Calculated properties

| Crystal | Case | Method | Remark | Adsorbate binding energy E_b (more negative = stronger binding) [eV] |
|---|---|---|---|---|
| Si(OEt)4 adsorbed on bare α-quartz SiO2(0001), closed by siloxane bridges | non-dissociative adsorption, θ = 0.70 nm⁻² | r²SCAN+rVV10 | not checked against measurements | -0.75 |